Simulation summary

- Cs₂SeO₃ (cesium selenite) (space group P3̄m1): r2SCAN shifted to the HSE06 gap onset of direct absorption at 1 per μm 5.60 eV, computed onset above band gap 0.08 eV, onset of direct absorption at 10 per μm 5.64 eV, direct absorption at 589 nm 0.00 per μm, efficiency of an ideal solar cell 0.5 μm thick by direct absorption 0.0 %
- Tl₂AgGdI₆ (space group P3̄): r2SCAN+rVV10 shifted to the HSE06 gap onset of direct absorption at 1 per μm 3.59 eV, computed onset above band gap 0.43 eV, onset of direct absorption at 10 per μm 4.05 eV, direct absorption at 589 nm 0.00 per μm, efficiency of an ideal solar cell 0.5 μm thick by direct absorption 1.0 %
- AgAl2O2(AsO4) (space group C2/c): r2SCAN shifted to the HSE06 gap onset of direct absorption at 1 per μm 4.65 eV, computed onset above band gap 0.67 eV, onset of direct absorption at 10 per μm 6.33 eV, direct absorption at 589 nm 0.00 per μm, efficiency of an ideal solar cell 0.5 μm thick by direct absorption 0.0 %
- SrVHTeO6 (space group P21/c): r2SCAN shifted to the HSE06 gap onset of direct absorption at 1 per μm 4.70 eV, computed onset above band gap 0.02 eV, onset of direct absorption at 10 per μm 4.76 eV, direct absorption at 589 nm 0.00 per μm, efficiency of an ideal solar cell 0.5 μm thick by direct absorption 0.0 %
- HgZr(AsO₄)₂ (space group C2/m): r2SCAN shifted to the HSE06 gap onset of direct absorption at 1 per μm 5.56 eV, computed onset above band gap 0.85 eV, onset of direct absorption at 10 per μm 6.09 eV, direct absorption at 589 nm 0.00 per μm, efficiency of an ideal solar cell 0.5 μm thick by direct absorption 0.0 %
- Lu2Mo3O12 (space group C2/c): r2SCAN shifted to the HSE06 gap onset of direct absorption at 1 per μm 4.69 eV, computed onset above band gap 0.15 eV, onset of direct absorption at 10 per μm 4.88 eV, direct absorption at 589 nm 0.00 per μm, efficiency of an ideal solar cell 0.5 μm thick by direct absorption 0.0 %
- Ta2O2(SO4)3 (space group Pna21): r2SCAN shifted to the HSE06 gap onset of direct absorption at 1 per μm 5.60 eV, computed onset above band gap 0.02 eV, onset of direct absorption at 10 per μm 5.68 eV, direct absorption at 589 nm 0.00 per μm, efficiency of an ideal solar cell 0.5 μm thick by direct absorption 0.0 %
- Li₅NbO₅ (space group C2/c): r2SCAN shifted to the HSE06 gap onset of direct absorption at 1 per μm 5.76 eV, computed onset above band gap 0.22 eV, onset of direct absorption at 10 per μm 6.06 eV, direct absorption at 589 nm 0.00 per μm, efficiency of an ideal solar cell 0.5 μm thick by direct absorption 0.0 %
- MgThUO6 (space group P-31c): r2SCAN shifted to the HSE06 gap onset of direct absorption at 1 per μm 4.05 eV, computed onset above band gap 0.30 eV, onset of direct absorption at 10 per μm 4.68 eV, direct absorption at 589 nm 0.00 per μm, efficiency of an ideal solar cell 0.5 μm thick by direct absorption 0.0 %
- Cs3SrPb2Cl9 (space group P-3m1): r2SCAN shifted to the HSE06 gap with spin–orbit coupling onset of direct absorption at 1 per μm 3.20 eV, computed onset above band gap 0.03 eV, onset of direct absorption at 10 per μm 4.00 eV, direct absorption at 589 nm 0.00 per μm, efficiency of an ideal solar cell 0.5 μm thick by direct absorption 2.7 %
- Ac₂ONF (space group P3m1): r2SCAN shifted to the HSE06 gap onset of direct absorption at 1 per μm 3.67 eV, computed onset above band gap 0.71 eV, onset of direct absorption at 10 per μm 3.94 eV, direct absorption at 589 nm 0.00 per μm, efficiency of an ideal solar cell 0.5 μm thick by direct absorption 0.8 %
- C₁₁H₇ClN₄O (space group P1̄): r2SCAN+rVV10 shifted to the HSE06 gap onset of direct absorption at 1 per μm 3.34 eV, computed onset above band gap 0.04 eV, onset of direct absorption at 10 per μm 3.38 eV, direct absorption at 589 nm 0.00 per μm, efficiency of an ideal solar cell 0.5 μm thick by direct absorption 2.0 %
- YbFeTeO₆ (space group P3̄1c): r2SCAN+U shifted to the HSE06 gap onset of direct absorption at 1 per μm 4.04 eV, computed onset above band gap 0.46 eV, onset of direct absorption at 10 per μm 4.15 eV, direct absorption at 589 nm 0.00 per μm, efficiency of an ideal solar cell 0.5 μm thick by direct absorption 0.0 %
- Cs2TlIn3F12 (space group R-3m): r2SCAN shifted to the HSE06 gap onset of direct absorption at 1 per μm 5.31 eV, computed onset above band gap 0.07 eV, onset of direct absorption at 10 per μm 5.58 eV, direct absorption at 589 nm 0.00 per μm, efficiency of an ideal solar cell 0.5 μm thick by direct absorption 0.0 %
- BiHgO₂Br (space group P2₁/m): r2SCAN+rVV10 shifted to the HSE06 gap onset of direct absorption at 1 per μm 3.11 eV, computed onset above band gap 0.47 eV, onset of direct absorption at 10 per μm 3.25 eV, direct absorption at 589 nm 0.00 per μm, efficiency of an ideal solar cell 0.5 μm thick by direct absorption 2.8 %
- KAlVBr₆ (space group P3̄1c): r2SCAN+U+rVV10 shifted to the HSE06 gap onset of direct absorption at 1 per μm 3.85 eV, computed onset above band gap 0.24 eV, onset of direct absorption at 10 per μm 4.02 eV, direct absorption at 589 nm 0.00 per μm, efficiency of an ideal solar cell 0.5 μm thick by direct absorption 0.2 %
- CsRbBeBr₄ (space group P2₁/m): r2SCAN+rVV10 shifted to the HSE06 gap onset of direct absorption at 1 per μm 6.11 eV, computed onset above band gap 0.25 eV, onset of direct absorption at 10 per μm 6.80 eV, direct absorption at 589 nm 0.00 per μm, efficiency of an ideal solar cell 0.5 μm thick by direct absorption 0.0 %
- C₃₀H₂₂ (space group P1̄): r2SCAN+rVV10 shifted to the HSE06 gap onset of direct absorption at 1 per μm 4.07 eV, computed onset above band gap 0.12 eV, onset of direct absorption at 10 per μm 4.07 eV, direct absorption at 589 nm 0.00 per μm, efficiency of an ideal solar cell 0.5 μm thick by direct absorption 0.0 %
- Mn₂ZrSnO₆ (space group R3): r2SCAN+U shifted to the HSE06 gap onset of direct absorption at 1 per μm 4.22 eV, computed onset above band gap 0.51 eV, onset of direct absorption at 10 per μm 4.84 eV, direct absorption at 589 nm 0.00 per μm, efficiency of an ideal solar cell 0.5 μm thick by direct absorption 0.1 %
- α-sodium disilicate: r2SCAN shifted to the HSE06 gap onset of direct absorption at 1 per μm 6.71 eV, computed onset above band gap 0.38 eV, onset of direct absorption at 10 per μm 8.11 eV, direct absorption at 589 nm 0.00 per μm, efficiency of an ideal solar cell 0.5 μm thick by direct absorption 0.0 %
- Na₄P₂S₆ (sodium hexathiohypodiphosphate) (space group C2/m): r2SCAN shifted to the HSE06 gap onset of direct absorption at 1 per μm 4.45 eV, computed onset above band gap 0.60 eV, onset of direct absorption at 10 per μm 4.72 eV, direct absorption at 589 nm 0.00 per μm, efficiency of an ideal solar cell 0.5 μm thick by direct absorption 0.0 %
- KPaO₂Se (space group P4mm): r2SCAN shifted to the HSE06 gap with spin–orbit coupling onset of direct absorption at 1 per μm 3.24 eV, computed onset above band gap 0.66 eV, onset of direct absorption at 10 per μm 3.44 eV, direct absorption at 589 nm 0.00 per μm, efficiency of an ideal solar cell 0.5 μm thick by direct absorption 2.2 %
- KCaBr₃ (potassium calcium bromide) (space group Pnma): r2SCAN+rVV10 shifted to the HSE06 gap onset of direct absorption at 1 per μm 6.02 eV, computed onset above band gap 0.04 eV, onset of direct absorption at 10 per μm 6.44 eV, direct absorption at 589 nm 0.00 per μm, efficiency of an ideal solar cell 0.5 μm thick by direct absorption 0.0 %
- PuO₂(O₂)·4H₂O (space group C2/c): r2SCAN+rVV10 shifted to the HSE06 gap onset of direct absorption at 1 per μm 2.87 eV, computed onset above band gap 0.00 eV, onset of direct absorption at 10 per μm 2.89 eV, direct absorption at 589 nm 0.00 per μm, efficiency of an ideal solar cell 0.5 μm thick by direct absorption 5.7 %
- alpha-LiNbWO₆: r2SCAN shifted to the HSE06 gap onset of direct absorption at 1 per μm 4.34 eV, computed onset above band gap 0.44 eV, onset of direct absorption at 10 per μm 4.64 eV, direct absorption at 589 nm 0.00 per μm, efficiency of an ideal solar cell 0.5 μm thick by direct absorption 0.0 %
- Cs₂GeOS₂ (space group C2/m): r2SCAN+rVV10 shifted to the HSE06 gap onset of direct absorption at 1 per μm 4.41 eV, computed onset above band gap 0.32 eV, onset of direct absorption at 10 per μm 4.81 eV, direct absorption at 589 nm 0.00 per μm, efficiency of an ideal solar cell 0.5 μm thick by direct absorption 0.0 %
- K3TcH8 (space group I-42m): r2SCAN shifted to the HSE06 gap onset of direct absorption at 1 per μm 4.96 eV, computed onset above band gap 1.34 eV, onset of direct absorption at 10 per μm 5.12 eV, direct absorption at 589 nm 0.00 per μm, efficiency of an ideal solar cell 0.5 μm thick by direct absorption 0.0 %
- Eu(NH3)(BH4)2 (space group Pnma): r2SCAN shifted to the HSE06 gap onset of direct absorption at 1 per μm 3.77 eV, computed onset above band gap 0.06 eV, onset of direct absorption at 10 per μm 4.00 eV, direct absorption at 589 nm 0.00 per μm, efficiency of an ideal solar cell 0.5 μm thick by direct absorption 0.4 %
- Cs3TbAc2Se6 (space group C2/m): r2SCAN+rVV10 shifted to the HSE06 gap (remark: 4f levels left out) onset of direct absorption at 1 per μm 3.28 eV, computed onset above band gap 0.28 eV, onset of direct absorption at 10 per μm 3.47 eV, direct absorption at 589 nm 0.00 per μm, efficiency of an ideal solar cell 0.5 μm thick by direct absorption 2.2 %
- C₃₀H₂₆Co₃O₁₆ (space group P1̄): r2SCAN+rVV10 shifted to the HSE06 gap onset of direct absorption at 1 per μm 2.95 eV, computed onset above band gap 0.02 eV, onset of direct absorption at 10 per μm 3.96 eV, direct absorption at 589 nm 0.00 per μm, efficiency of an ideal solar cell 0.5 μm thick by direct absorption 4.6 %
- Cu₂O(SO₄) (copper oxysulfate) (space group Pnnm): r2SCAN shifted to the HSE06 gap onset of direct absorption at 1 per μm 3.03 eV, computed onset above band gap 0.17 eV, onset of direct absorption at 10 per μm 3.13 eV, direct absorption at 589 nm 0.00 per μm, efficiency of an ideal solar cell 0.5 μm thick by direct absorption 4.4 %
- CsCoCrCl₆ (space group C2): r2SCAN+U+rVV10 shifted to the HSE06 gap onset of direct absorption at 1 per μm 3.89 eV, computed onset above band gap 0.05 eV, onset of direct absorption at 10 per μm 4.65 eV, direct absorption at 589 nm 0.00 per μm, efficiency of an ideal solar cell 0.5 μm thick by direct absorption 0.1 %